Calculated properties

* TaNb5V4 (space group Amm2): DFT (LDA) (remark: doubtful: it includes the strain energy of another functional's geometry) excess enthalpy over a mechanical mixture of I4/mmm Ta3V2 and I4/mmm Nb3V2 2.541 meV/atom
* GaPSiTe (space group #156): PET-OMat-S+D3(BJ) (machine-learned potential) atomic volume 23.4 Å^3/atom
* BaCaZnSb2 (space group #36): r2SCAN+SOC formation energy from the elements -1.05 eV/atom
* MgZr2Rh (space group #99), at 3 gigapascals: LAK atomic volume 19.9 Å^3/atom
* ZnCd2HgS3Se (space group Pm): SevenNet-l3i5 (machine-learned potential) atomic volume 25.7 Å^3/atom
* ordered MgSe0.25Te0.75 (space group #121), biaxial ε∥ = -0.8%, (001) plane: DFT (r2SCAN) lowest optical phonon frequency at Γ (imaginary shown as negative) 62.07 cm-1, average electronic part of the relative permittivity 4.830, direction-averaged n(0) 2.198, extraordinary minus ordinary refractive index 0.008
* Sc3Zn2Ga (space group #123): DFT-PBEsol density of states within about 0.2 eV of the Fermi energy 0.811 states/eV per atom, GH 46.27 GPa, E_VRH 117.4 GPa, elastic stiffness coefficient c11 113.9 GPa, elastic stiffness coefficient c12 68.32 GPa, elastic stiffness coefficient c13 71.84 GPa
* Pd4Cu (space group #139): r2SCAN+SOC theoretical energy band gap 0.00 eV